Computed values

[HSE12s] Co3PdN (No. 221), neutral hydrogen interstitial, 35-atom simulation cell (remark: doubtful: the cells may be in different spin or electronic states, so their differences needn't come from the stated change): net spin moment of the cell = 44.11 μB, largest spin moment on one atom = 2.270 μB
[hybrid DFT (HSE06)] LaCrOSe2 (C2/m), Sn substituting for Cr (12-fold site), 1 in 6: net spin moment of the cell = 14.99 μB, largest spin moment on one atom = 3.189 μB
[DFT (PBEsol)] CaYAuSeTe2 (No. 63), cobalt replacing gold, 1/6 substitution: net spin moment of the cell = 2 μB, largest spin moment on one atom = 1.533 μB
[r2SCAN+D3(BJ)] ordered AlTe0.5Se0.5 (No. 156), germanium replacing aluminum (site 2 of 4), 1/16 substitution (remark: doubtful: the moment doesn't fit the electron count, so bands are partly filled on this k-mesh): net spin moment of the cell = 0.556 μB, largest spin moment on one atom = 0.120 μB
[r2SCAN+rVV10] Li4TeO5 (No. 2), fluorine replacing oxygen (site 5 of 5), 1/20 substitution: net spin moment of the cell = 1 μB, largest spin moment on one atom = 0.196 μB
[rVV10] Ga4Al4Se7S (P3m1), neutral Se-on-Ga antisite (site 3 of 4), 48-atom cell (remark: doubtful: the moment doesn't fit the electron count, so bands are partly filled on this k-mesh): net spin moment of the cell = 0.875 μB, largest spin moment on one atom = 0.171 μB
[DFT (r2SCAN)] BaMg2S3 (Immm), neutral Ba vacancy, 30-atom cell (remark: doubtful): net spin moment of the cell = 1.926 μB
[WC] CaV2O6 (No. 12), chromium replacing vanadium, dopant: Cr, 16.7%: net spin moment of the cell = 1 μB, largest spin moment on one atom = 0.882 μB
[r2SCAN+rVV10] MoNCl3 (No. 2), neutral vacancy on the nitrogen sublattice (site 2 of 2), 40-atom simulation cell: net spin moment of the cell = 3 μB
[mTASK] HfZr2SnS8 (No. 156), antimony replacing sulfur (site 1 of 8), 1/24 substitution (remark: doubtful: the moment doesn't fit the electron count, so bands are partly filled on this k-mesh): net spin moment of the cell = 0.753 μB, largest spin moment on one atom = 0.179 μB
[hybrid DFT (HSE06)] Ga3AlAs2Sb2 (No. 1), neutral hydrogen interstitial, 32-atom simulation cell (remark: doubtful): net spin moment of the cell = 0.000 μB, largest spin moment on one atom = 0.000 μB
[r2SCAN+rVV10] ScIn2AlO6 (No. 12), manganese replacing scandium, 1/4 substitution: net spin moment of the cell = 4 μB, largest spin moment on one atom = 3.459 μB
[DFT (r2SCAN)] Sn3Ge2SiN8 (R3m), neutral N vacancy (site 4 of 4), 56-atom cell (remark: doubtful: the moment doesn't fit the electron count, so bands are partly filled on this k-mesh): net spin moment of the cell = 0.750 μB, largest spin moment on one atom = 0.093 μB
[vdW-DF2] BeZn3S2Se2 (No. 35), neutral vacancy on the zinc sublattice (site 2 of 2), 32-atom simulation cell (remark: doubtful: the moment doesn't fit the electron count, so bands are partly filled on this k-mesh): net spin moment of the cell = 0.796 μB, largest spin moment on one atom = 0.117 μB
[DFT (PBEsol)] Ca3AsClBr2 (No. 123), neutral arsenic-on-chlorine antisite, 28-atom simulation cell (remark: doubtful: the moment doesn't fit the electron count, so bands are partly filled on this k-mesh): net spin moment of the cell = 1.852 μB, largest spin moment on one atom = 0.862 μB
[r2SCAN+rVV10] FeTi2O5 (Cmcm), neutral O interstitial, 48-atom cell: net spin moment of the cell = 26 μB, largest spin moment on one atom = 3.793 μB
[DFT (r2SCAN)] CdZnIn4O8 (C2/m), neutral In vacancy (6-fold site), 28-atom cell: net spin moment of the cell = 3 μB, largest spin moment on one atom = 0.460 μB
[DFT (r2SCAN)] Mn2CoAl (No. 216), gold replacing aluminum, dopant: Au, 25% (remark: doubtful: the run may have ended in a false, metastable or unconverged electronic or spin state): net spin moment of the cell = 32.05 μB, largest spin moment on one atom = 3.618 μB
[DFT (LDA)] Si13C (No. 44), neutral vacancy on the silicon sublattice (site 3 of 7), 28-atom simulation cell (remark: doubtful): net spin moment of the cell = 0.370 μB, largest spin moment on one atom = 0.078 μB
[DFT (LDA)] ZnSe (No. 8), copper replacing zinc (site 3 of 6), 1/18 substitution (remark: doubtful): net spin moment of the cell = 0.331 μB, largest spin moment on one atom = 0.095 μB
[PBEsol+D3] CaI2 (No. 166), neutral calcium self-interstitial, 36-atom simulation cell: net spin moment of the cell = 0.000 μB, largest spin moment on one atom = 0.000 μB
[PBEsol+D3(BJ)] full-Heusler Ba2AuSb, neutral gold-on-antimony antisite, 32-atom simulation cell (remark: doubtful): net spin moment of the cell = 2 μB
[DFT (LDA)] OsCd2C6N6 (No. 162), neutral vacancy on the nitrogen sublattice, 30-atom simulation cell: net spin moment of the cell = 1.001 μB, largest spin moment on one atom = 0.205 μB
[hybrid DFT (HSE06)] SiO2 (C2), V substituting for Si (site 4 of 4), 25% V: net spin moment of the cell = 1 μB, largest spin moment on one atom = 0.728 μB
[mBEEF] CrAl (No. 227), manganese replacing chromium, 1/16 substitution (remark: doubtful: the moment doesn't fit the electron count, so bands are partly filled on this k-mesh): net spin moment of the cell = 0.823 μB, largest spin moment on one atom = 3.388 μB
[DFT (r2SCAN)] wurtzite-stannite MgCu2SiS4, chromium replacing silicon, 1/4 substitution: net spin moment of the cell = 2 μB, largest spin moment on one atom = 2.396 μB
[r2SCAN+rVV10] NiV2O6 (Amm2), N substituting for O (2-fold site), 4.17% N: net spin moment of the cell = 9 μB, largest spin moment on one atom = 1.726 μB
[DFT (PBEsol)] Ca2MnSnSe4 (P2/m), neutral Mn vacancy, 32-atom cell (remark: doubtful: the moment doesn't fit the electron count, so bands are partly filled on this k-mesh): net spin moment of the cell = 13.12 μB, largest spin moment on one atom = 4.366 μB
[DFT (r2SCAN)] Rb3OI (No. 194), neutral vacancy on the oxygen sublattice, 30-atom simulation cell (remark: doubtful: the moment doesn't fit the electron count, so bands are partly filled on this k-mesh): net spin moment of the cell = 0.744 μB, largest spin moment on one atom = 0.011 μB
[r2SCAN0] HgZn2SeTe2 (No. 156), arsenic replacing selenium (next to 4 Zn), 1/6 substitution (remark: doubtful): net spin moment of the cell = 0.000 μB, largest spin moment on one atom = 0.099 μB
[r2SCAN+D3(BJ)] La3TaO7 (P-1), Cl substituting for O (site 6 of 7), 1 in 28: net spin moment of the cell = 1 μB, largest spin moment on one atom = 0.318 μB
[HLE17] MoO3-II (P21/m), Y substituting for Mo, 1 in 8 (remark: doubtful): net spin moment of the cell = 1 μB, largest spin moment on one atom = 1.444 μB